Relaxed structures from a DFT study of Ir on Si's site at the Frank partial of interstitial type in Si (Fd-3m)

They can include metastable forms and reference structures, such as a clean host or a free molecule. Learned potentials proposed many of the starting structures, and made any amorphous part.

The defect in the dipole's cell (IrSi623, net moment 1 μB), relaxed in r2SCAN:
624
Lattice="20.0514 -20.3168 -0.0005 20.2121 20.3168 -0.0013 0 0 15.3992" pbc="T T T"
Si 25.356 -12.393 0.019
Si 18.649 -9.759 0.022
Si 14.118 -9.166 0.011
Si 20.898 -9.01 0.037
Si 14.136 -6.773 0.046
Si 30.023 6.485 -0.002
Si 25.57 6.782 0.037
Si 18.798 9.021 0.035
Si 25.584 9.175 0.002
Si 21.047 9.771 0.015
Si 14.332 12.4 0.018
Si 16.607 12.971 -0.002
Si 25.373 -10.05 0.051
Si 27.656 -9.522 0.091
Si 27.654 -7.139 0.098
Si 20.924 -6.66 0.072
Si 29.917 -6.563 0.103
Si 23.202 -5.971 0.085
Si 16.371 -5.898 0.066
Si 29.94 -4.169 0.119
Si 23.248 -3.597 0.118
Si 16.385 -3.517 0.113
Si 25.532 -2.887 0.129
Si 11.799 -2.813 0.121
Si 18.665 -2.738 0.117
Si 21.044 2.75 0.114
Si 27.9 2.817 0.075
Si 23.325 3.529 0.102
Si 16.454 3.603 0.13
Si 23.335 5.91 0.058
Si 16.496 5.979 0.092
Si 9.776 6.56 0.125
Si 18.775 6.669 0.07
Si 12.04 7.142 0.11
Si 12.037 9.524 0.09
Si 14.321 10.056 0.053
Si 25.476 -0.468 0.198
Si 18.718 -0.365 0.18
Si 20.997 0.378 0.173
Si 14.166 2.894 0.16
Si 9.756 4.163 0.173
Si 27.709 0.331 0.264
Si 14.176 0.473 0.273
Si 11.913 -0.295 0.426
Si 8.294 -1.339 1.478
Ir 30.918 1.237 1.501
Si 6.005 -1.137 1.606
Si 33.598 -1.034 1.729
Si 5.942 1.124 1.662
Si 33.254 1.24 1.678
Si 3.83 1.955 1.749
Si 22.076 18.349 1.743
Si 19.719 -19.146 1.765
Si 6.384 -4.77 1.844
Si 8.501 -3.635 1.843
Si 35.734 -1.887 1.784
Si 37.78 1.981 1.753
Si 22.124 16.007 1.841
Si 19.929 19.161 1.766
Si 24.115 -16.063 1.876
Si 17.559 -15.993 1.854
Si 19.754 -15.2 1.866
Si 26.441 -13.253 1.942
Si 13.089 -13.191 1.888
Si 19.757 -12.867 1.905
Si 15.271 -12.223 1.902
Si 21.993 -12.136 1.922
Si 15.279 -9.867 1.933
Si 10.813 -9.575 1.899
Si 17.506 -9.013 1.95
Si 10.858 -7.195 1.892
Si 33.318 -4.735 1.898
Si 35.598 -4.206 1.876
Si 31.311 3.517 1.907
Si 6.359 4.738 1.9
Si 33.33 4.806 1.87
Si 28.854 7.196 1.897
Si 22.197 9.03 1.942
Si 28.897 9.58 1.894
Si 24.425 9.886 1.923
Si 17.701 12.157 1.918
Si 24.431 12.244 1.888
Si 19.936 12.886 1.899
Si 26.615 13.22 1.869
Si 13.246 13.257 1.944
Si 19.929 15.218 1.86
Si 28.739 -10.441 2.019
Si 22.021 -9.798 1.958
Si 24.3 -9.164 1.977
Si 30.995 -7.492 2.018
Si 24.333 -6.793 2.004
Si 17.524 -6.652 1.987
Si 26.62 -6.16 2.021
Si 12.979 -6.031 1.973
Si 19.787 -5.878 2
Si 26.693 -3.732 2.039
Si 12.969 -3.594 2.035
Si 19.822 -3.514 2.037
Si 28.989 -3.041 2.041
Si 22.112 -2.785 2.047
Si 15.23 -2.735 2.045
Si 24.493 2.746 2.029
Si 19.889 3.529 2.035
Si 26.759 3.599 2.012
Si 19.919 5.893 1.998
Si 26.732 6.037 1.962
Si 13.107 6.207 2.038
Si 22.182 6.668 1.978
Si 15.388 6.826 2.013
Si 8.693 7.496 2.035
Si 15.409 9.189 1.979
Si 17.683 9.821 1.956
Si 10.953 10.444 2.017
Si 29.034 -0.504 2.115
Si 22.149 -0.409 2.103
Si 24.424 0.348 2.139
Si 17.576 0.422 2.112
Si 17.6 2.798 2.057
Si 10.791 3.156 2.133
Si 13.07 3.8 2.076
Si 15.307 -0.34 2.171
Si 10.872 0.718 2.426
Si 8.819 -0.068 3.34
Si 30.992 0.217 3.527
Si 34.56 1.942 3.516
Si 5.026 -1.928 3.553
Si 36.733 1.183 3.646
Si 7.142 1.595 3.583
Si 20.738 -18.342 3.692
Si 32.507 -1.601 3.704
Si 2.87 -1.159 3.658
Si 36.819 -1.13 3.68
Si 2.826 1.154 3.673
Si 18.906 18.361 3.688
Si 20.829 -16 3.786
Si 23.046 -15.262 3.803
Si 16.477 -15.223 3.789
Si 16.436 -12.901 3.822
Si 23.079 -12.947 3.843
Si 18.649 -12.093 3.834
Si 11.958 -10.225 3.828
Si 9.707 -6.541 3.807
Si 5.178 -4.218 3.76
Si 9.725 -4.15 3.791
Si 32.25 -3.894 3.837
Si 7.442 3.88 3.821
Si 30.024 4.158 3.796
Si 34.526 4.232 3.783
Si 30.007 6.551 3.812
Si 32.13 7.729 3.813
Si 25.585 9.175 3.849
Si 27.746 10.242 3.818
Si 21.049 12.112 3.826
Si 27.787 12.608 3.798
Si 23.262 12.919 3.809
Si 16.609 12.969 3.836
Si 23.222 15.241 3.77
Si 16.631 15.286 3.792
Si 18.849 16.017 3.778
Si 25.358 -12.389 3.867
Si 25.377 -10.044 3.899
Si 18.656 -9.752 3.87
Si 27.66 -9.513 3.938
Si 14.12 -9.159 3.861
Si 20.906 -9.002 3.886
Si 27.657 -7.127 3.945
Si 14.137 -6.768 3.896
Si 20.935 -6.65 3.919
Si 29.914 -6.533 3.944
Si 23.217 -5.959 3.933
Si 16.372 -5.895 3.915
Si 27.953 2.839 3.944
Si 23.33 3.529 3.945
Si 23.336 5.91 3.905
Si 16.496 5.979 3.941
Si 18.776 6.67 3.919
Si 25.572 6.782 3.882
Si 18.798 9.021 3.883
Si 12.036 9.526 3.939
Si 21.047 9.77 3.864
Si 14.321 10.054 3.902
Si 14.334 12.398 3.866
Si 29.934 -4.123 3.964
Si 23.273 -3.583 3.962
Si 16.387 -3.516 3.962
Si 25.57 -2.875 3.976
Si 11.798 -2.812 3.97
Si 18.667 -2.736 3.966
Si 18.722 -0.365 4.027
Si 21.002 0.378 4.017
Si 21.048 2.75 3.96
Si 14.166 2.894 4.01
Si 16.454 3.603 3.979
Si 9.755 4.163 4.023
Si 9.775 6.56 3.975
Si 12.04 7.143 3.96
Si 25.635 -0.46 4.055
Si 27.959 0.325 4.134
Si 14.174 0.473 4.123
Si 11.911 -0.295 4.276
Si 8.292 -1.338 5.328
Si 6.003 -1.138 5.456
Si 5.939 1.124 5.513
Si 33.769 1.165 5.514
Si 31.504 1.441 5.486
Si 19.709 -19.144 5.606
Si 35.863 -1.948 5.62
Si 33.764 -1.101 5.583
Si 3.827 1.955 5.599
Si 37.767 1.983 5.587
Si 22.071 18.351 5.59
Si 19.921 19.161 5.612
Si 24.115 -16.062 5.725
Si 17.564 -15.992 5.707
Si 19.758 -15.202 5.718
Si 13.096 -13.183 5.736
Si 10.857 -7.191 5.743
Si 6.384 -4.77 5.694
Si 35.631 -4.246 5.728
Si 8.501 -3.634 5.693
Si 31.218 3.72 5.737
Si 6.359 4.739 5.749
Si 33.338 4.815 5.715
Si 28.849 7.207 5.743
Si 28.894 9.589 5.743
Si 24.431 12.244 5.737
Si 19.937 12.885 5.747
Si 26.615 13.22 5.718
Si 19.93 15.217 5.706
Si 22.124 16.009 5.689
Si 26.441 -13.251 5.791
Si 19.757 -12.87 5.755
Si 15.277 -12.216 5.751
Si 21.991 -12.142 5.772
Si 15.282 -9.862 5.782
Si 22.015 -9.806 5.808
Si 10.811 -9.569 5.751
Si 24.29 -9.178 5.827
Si 17.51 -9.009 5.799
Si 17.528 -6.648 5.835
Si 12.979 -6.029 5.823
Si 19.792 -5.875 5.847
Si 33.339 -4.741 5.758
Si 19.92 5.893 5.846
Si 26.73 6.045 5.811
Si 22.183 6.667 5.826
Si 22.197 9.03 5.791
Si 15.41 9.189 5.828
Si 17.683 9.822 5.804
Si 24.426 9.886 5.771
Si 17.701 12.16 5.764
Si 13.253 13.253 5.793
Si 28.74 -10.437 5.867
Si 30.997 -7.479 5.861
Si 24.316 -6.813 5.856
Si 26.596 -6.195 5.876
Si 26.642 -3.786 5.901
Si 12.968 -3.592 5.885
Si 19.829 -3.511 5.883
Si 28.92 -3.142 5.943
Si 22.122 -2.782 5.89
Si 15.23 -2.735 5.894
Si 22.173 -0.406 5.931
Si 24.494 2.75 5.872
Si 17.601 2.798 5.905
Si 19.891 3.529 5.882
Si 26.753 3.609 5.855
Si 13.069 3.799 5.925
Si 13.107 6.207 5.887
Si 15.388 6.825 5.862
Si 8.693 7.499 5.883
Si 10.953 10.453 5.862
Si 15.307 -0.34 6.018
Si 17.576 0.422 5.958
Si 24.462 0.353 5.957
Si 10.789 3.155 5.982
Si 28.873 -0.7 6.212
Si 10.868 0.717 6.277
Si 8.813 -0.067 7.192
Si 30.885 0.063 7.228
Si 5.024 -1.93 7.403
Si 7.134 1.594 7.436
Si 20.728 -18.344 7.542
Si 32.559 -1.59 7.488
Si 2.868 -1.16 7.507
Si 36.847 -1.14 7.548
Si 2.818 1.154 7.522
Si 36.831 1.174 7.539
Si 34.691 1.959 7.471
Si 20.83 -16.002 7.638
Si 16.478 -15.217 7.638
Si 5.18 -4.22 7.611
Si 9.724 -4.149 7.642
Si 34.525 4.247 7.635
Si 27.785 12.611 7.649
Si 23.222 15.241 7.619
Si 18.86 16.011 7.633
Si 18.93 18.354 7.553
Si 23.047 -15.265 7.654
Si 23.078 -12.951 7.694
Si 16.438 -12.897 7.673
Si 25.357 -12.393 7.717
Si 18.65 -12.093 7.685
Si 11.958 -10.225 7.677
Si 25.374 -10.049 7.75
Si 18.654 -9.753 7.721
Si 14.12 -9.159 7.71
Si 20.902 -9.006 7.736
Si 14.137 -6.768 7.745
Si 9.706 -6.539 7.658
Si 32.255 -3.878 7.672
Si 7.44 3.878 7.671
Si 29.964 4.19 7.663
Si 29.989 6.574 7.671
Si 25.569 6.785 7.733
Si 32.127 7.73 7.661
Si 18.799 9.022 7.731
Si 25.583 9.178 7.7
Si 21.048 9.77 7.713
Si 27.744 10.245 7.671
Si 21.05 12.112 7.675
Si 14.337 12.394 7.718
Si 23.263 12.919 7.659
Si 16.615 12.957 7.692
Si 16.645 15.271 7.655
Si 27.658 -9.52 7.789
Si 27.656 -7.137 7.798
Si 20.928 -6.655 7.77
Si 29.92 -6.556 7.805
Si 23.207 -5.968 7.784
Si 16.373 -5.895 7.764
Si 29.941 -4.16 7.839
Si 23.254 -3.591 7.816
Si 16.388 -3.515 7.81
Si 25.541 -2.884 7.834
Si 11.798 -2.812 7.82
Si 18.669 -2.736 7.812
Si 21.048 2.751 7.808
Si 27.905 2.832 7.799
Si 23.328 3.528 7.792
Si 16.454 3.603 7.827
Si 23.335 5.91 7.754
Si 16.497 5.978 7.789
Si 9.774 6.56 7.824
Si 18.776 6.67 7.767
Si 12.039 7.143 7.807
Si 12.036 9.526 7.785
Si 14.322 10.052 7.752
Si 25.54 -0.461 7.933
Si 18.728 -0.364 7.868
Si 21.011 0.378 7.852
Si 14.166 2.894 7.858
Si 9.754 4.162 7.872
Si 14.173 0.473 7.97
Si 11.911 -0.296 8.124
Si 27.801 0.311 8.061
Si 8.286 -1.34 9.179
Si 31.385 1.354 9.2
Si 5.997 -1.138 9.308
Si 33.67 1.153 9.346
Si 33.738 -1.108 9.421
Si 5.927 1.123 9.366
Si 22.083 18.348 9.447
Si 19.74 -19.146 9.482
Si 6.384 -4.774 9.548
Si 8.5 -3.635 9.545
Si 35.844 -1.946 9.47
Si 3.811 1.951 9.456
Si 37.81 1.985 9.48
Si 22.13 16.006 9.541
Si 19.937 19.159 9.474
Si 24.113 -16.067 9.577
Si 17.565 -15.99 9.557
Si 19.758 -15.202 9.568
Si 26.438 -13.255 9.641
Si 13.084 -13.201 9.582
Si 19.756 -12.871 9.606
Si 15.267 -12.227 9.6
Si 21.989 -12.144 9.622
Si 15.275 -9.87 9.632
Si 10.81 -9.57 9.601
Si 17.503 -9.016 9.649
Si 10.856 -7.192 9.593
Si 33.331 -4.737 9.6
Si 35.625 -4.247 9.576
Si 31.194 3.652 9.552
Si 6.357 4.736 9.6
Si 33.31 4.79 9.561
Si 28.84 7.217 9.604
Si 22.197 9.031 9.641
Si 28.889 9.594 9.6
Si 24.426 9.888 9.623
Si 17.706 12.152 9.619
Si 24.43 12.245 9.589
Si 19.94 12.882 9.599
Si 26.617 13.214 9.575
Si 13.251 13.254 9.641
Si 19.936 15.214 9.561
Si 28.739 -10.444 9.718
Si 22.011 -9.809 9.658
Si 24.286 -9.184 9.677
Si 31 -7.499 9.716
Si 24.308 -6.82 9.706
Si 17.521 -6.654 9.685
Si 26.588 -6.205 9.725
Si 12.979 -6.029 9.673
Si 19.783 -5.881 9.698
Si 12.969 -3.593 9.734
Si 19.816 -3.517 9.734
Si 22.103 -2.788 9.743
Si 15.231 -2.735 9.743
Si 24.474 2.748 9.728
Si 19.888 3.53 9.729
Si 26.734 3.606 9.716
Si 19.919 5.895 9.695
Si 26.722 6.045 9.664
Si 13.107 6.207 9.736
Si 22.183 6.669 9.676
Si 15.389 6.822 9.712
Si 8.691 7.493 9.734
Si 15.411 9.185 9.677
Si 17.686 9.817 9.656
Si 10.954 10.44 9.714
Si 26.625 -3.798 9.751
Si 28.903 -3.158 9.794
Si 22.129 -0.411 9.792
Si 24.395 0.35 9.828
Si 17.577 0.422 9.801
Si 17.599 2.798 9.753
Si 10.79 3.155 9.832
Si 13.07 3.799 9.774
Si 15.308 -0.34 9.864
Si 28.825 -0.719 10.065
Si 10.872 0.717 10.126
Si 8.818 -0.067 11.038
Si 30.848 0.068 11.049
Si 5.022 -1.928 11.259
Si 32.524 -1.588 11.328
Si 7.14 1.595 11.28
Si 34.613 1.94 11.31
Si 20.723 -18.346 11.425
Si 2.865 -1.16 11.369
Si 36.835 -1.14 11.396
Si 2.815 1.153 11.391
Si 36.772 1.173 11.384
Si 18.92 18.356 11.403
Si 20.827 -16.004 11.49
Si 23.044 -15.267 11.505
Si 16.465 -15.227 11.485
Si 23.075 -12.953 11.545
Si 16.429 -12.905 11.521
Si 18.642 -12.099 11.534
Si 11.957 -10.231 11.526
Si 9.708 -6.543 11.51
Si 5.178 -4.218 11.463
Si 9.726 -4.151 11.492
Si 32.243 -3.88 11.517
Si 7.441 3.879 11.521
Si 29.971 4.157 11.498
Si 34.509 4.234 11.478
Si 29.995 6.548 11.513
Si 32.124 7.722 11.509
Si 27.75 10.233 11.535
Si 21.049 12.111 11.529
Si 27.789 12.602 11.508
Si 23.262 12.919 11.512
Si 16.615 12.958 11.541
Si 23.221 15.241 11.474
Si 16.645 15.272 11.502
Si 18.858 16.012 11.48
Si 25.354 -12.397 11.567
Si 25.37 -10.054 11.6
Si 18.648 -9.759 11.57
Si 27.654 -9.527 11.639
Si 14.117 -9.163 11.56
Si 20.896 -9.012 11.586
Si 27.65 -7.146 11.648
Si 14.135 -6.771 11.595
Si 20.921 -6.661 11.619
Si 23.198 -5.976 11.634
Si 16.37 -5.898 11.615
Si 27.897 2.817 11.649
Si 23.315 3.533 11.645
Si 23.332 5.913 11.606
Si 16.497 5.978 11.641
Si 18.776 6.669 11.62
Si 25.567 6.788 11.586
Si 18.798 9.022 11.586
Si 25.583 9.178 11.552
Si 12.038 9.521 11.638
Si 21.047 9.77 11.565
Si 14.323 10.049 11.599
Si 14.338 12.39 11.563
Si 29.915 -6.57 11.652
Si 29.93 -4.178 11.683
Si 23.239 -3.6 11.665
Si 16.384 -3.518 11.661
Si 25.523 -2.897 11.683
Si 11.8 -2.813 11.67
Si 18.663 -2.738 11.664
Si 18.707 -0.366 11.721
Si 20.979 0.378 11.707
Si 21.037 2.751 11.659
Si 14.167 2.894 11.708
Si 16.455 3.602 11.678
Si 9.755 4.161 11.723
Si 9.775 6.559 11.674
Si 12.04 7.14 11.658
Si 25.506 -0.474 11.778
Si 14.178 0.473 11.82
Si 27.76 0.287 11.908
Si 11.914 -0.296 11.974
Si 8.295 -1.338 13.027
Si 31.322 1.321 13.06
Si 6.007 -1.138 13.157
Si 5.945 1.124 13.214
Si 33.617 1.152 13.217
Si 19.678 -19.145 13.344
Si 35.827 -1.941 13.318
Si 33.717 -1.109 13.261
Si 3.835 1.955 13.304
Si 37.724 1.975 13.349
Si 22.063 18.352 13.304
Si 19.91 19.16 13.334
Si 24.115 -16.063 13.427
Si 17.551 -15.998 13.406
Si 19.748 -15.209 13.417
Si 13.08 -13.208 13.43
Si 15.262 -12.23 13.449
Si 10.857 -7.198 13.444
Si 6.384 -4.769 13.396
Si 33.337 -4.749 13.432
Si 35.624 -4.244 13.42
Si 8.502 -3.634 13.393
Si 31.2 3.625 13.39
Si 6.36 4.738 13.45
Si 33.308 4.784 13.409
Si 24.431 12.244 13.44
Si 26.614 13.221 13.422
Si 19.928 15.218 13.414
Si 22.122 16.009 13.393
Si 26.44 -13.253 13.492
Si 19.747 -12.877 13.456
Si 21.982 -12.151 13.472
Si 15.274 -9.873 13.482
Si 22.004 -9.817 13.508
Si 10.812 -9.58 13.452
Si 24.278 -9.194 13.527
Si 17.502 -9.017 13.499
Si 17.52 -6.656 13.536
Si 12.979 -6.032 13.524
Si 19.782 -5.882 13.549
Si 19.919 5.893 13.548
Si 26.725 6.043 13.512
Si 22.182 6.668 13.529
Si 28.868 7.165 13.471
Si 22.196 9.03 13.493
Si 15.41 9.189 13.529
Si 28.903 9.56 13.461
Si 17.683 9.823 13.509
Si 24.425 9.886 13.474
Si 17.7 12.161 13.474
Si 19.935 12.886 13.451
Si 13.253 13.246 13.483
Si 28.739 -10.442 13.569
Si 31 -7.498 13.566
Si 24.296 -6.834 13.555
Si 26.572 -6.224 13.575
Si 26.599 -3.828 13.596
Si 12.968 -3.595 13.585
Si 19.815 -3.519 13.586
Si 28.866 -3.198 13.625
Si 22.102 -2.788 13.595
Si 15.23 -2.736 13.594
Si 22.108 -0.411 13.636
Si 24.467 2.749 13.573
Si 17.599 2.798 13.607
Si 19.888 3.529 13.585
Si 26.727 3.613 13.556
Si 13.071 3.799 13.625
Si 13.108 6.206 13.588
Si 15.389 6.825 13.563
Si 8.693 7.495 13.584
Si 10.954 10.441 13.565
Si 15.307 -0.34 13.719
Si 17.576 0.421 13.661
Si 24.362 0.353 13.663
Si 10.791 3.155 13.682
Si 28.785 -0.778 13.856
Si 10.875 0.717 13.975
Si 8.822 -0.068 14.889
Si 30.773 -0.056 14.873
Si 5.028 -1.928 15.103
Si 7.147 1.595 15.133
Si 20.738 -18.343 15.248
Si 32.505 -1.627 15.162
Si 2.873 -1.159 15.21
Si 2.826 1.154 15.224
Si 34.485 1.932 15.224
Si 20.827 -16.001 15.337
Si 16.463 -15.231 15.334
Si 5.178 -4.218 15.311
Si 9.726 -4.151 15.341
Si 32.254 -3.91 15.348
Si 36.788 -1.137 15.262
Si 36.676 1.175 15.27
Si 34.504 4.234 15.329
Si 27.787 12.607 15.349
Si 23.221 15.241 15.321
Si 18.846 16.018 15.334
Si 18.884 18.363 15.264
Si 23.044 -15.264 15.354
Si 16.426 -12.908 15.371
Si 23.077 -12.95 15.394
Si 18.64 -12.1 15.384
Si 11.957 -10.239 15.377
Si 9.707 -6.542 15.357
Si 7.443 3.88 15.371
Si 30.032 4.04 15.384
Si 32.125 7.709 15.363
Si 27.746 10.24 15.372
Si 21.049 12.112 15.377
Si 23.262 12.919 15.36
Si 16.628 15.29 15.361
